DFT-HSE06 run on Ge on Si's site with added H near the interface of nitrided SiO2 on the polar faces of 4H-SiC, 3.2 Å into the 4H-SiC from interface 1, the Si face, (0001), of 4H-SiC against nitrided SiO2 (remark: one site in one model) finished: total spin moment in charge state -1 = 0.00 Bohr magnetons